wurtzite ZnO (space group P63mc), Li on Zn's site next to Li on Zn's site, in its lowest form at each charge / HSE06 (remark: the pair may not be bound; not checked against measurements) / (-1/-2) charge transition level above the VBM at -1.5% hydrostatic volume change 1.043 eV / (-1/-2) charge transition level above the VBM at +1.5% hydrostatic volume change 1.120 eV / CTL (-1/-2) referenced to the valence band edge, -2% in-plane biaxial strain on (001) 1.030 eV / CTL (-1/-2) referenced to the valence band edge, +2% in-plane biaxial strain on (001) 1.142 eV / thermodynamic transition level (-1/-2) relative to the valence band maximum, uniaxial stress along [100] giving -1% strain, energetically preferred orientation 1.060 eV / thermodynamic transition level (-1/-2) relative to the valence band maximum, uniaxial stress along [100] giving +1% strain, energetically preferred orientation 1.075 eV
Rh (space group Fm-3m), randomly placed In atoms on Rh sites, 12.0 per 100 lattice sites / PBEsol / minimum In–In nearest-neighbor distance 2.77 angstrom / d$_{min}$(In–Rh) 2.64 angstrom / minimum Rh–Rh nearest-neighbor distance 2.58 angstrom
corundum (Al$_{2}$O$_{3}$), N$_{O}$-Cu$_{i}$ associate, -1 charge state, S = 1/2, symmetry close to C1 / PBEsol on HSE06 geometries (remark: this charge is never the stable one) / net unpaired spin on all aluminum atoms combined 0.29 electrons / net unpaired spin on all copper atoms combined 0.20 electrons / net unpaired spin on all nitrogen atoms combined 0.01 electrons / net unpaired spin on all oxygen atoms combined 0.50 electrons
formation of GeF(GeH$_{3}$)(OGeH$_{3}$)$_{2}$ and GeH$_{4}$ from HF and Ge(GeH$_{3}$)$_{2}$(OGeH$_{3}$)$_{2}$ in aqueous solution, undissociated species, c = 1 mol/L, pure H2O as implicit solvent only / r2SCAN-D4/SMD//B3LYP-D4 (remark: checked against only a few measurements; the continuum hydrates HF too weakly) / Gibbs free energy of reaction at 25 °C -57.6 kJ mol⁻¹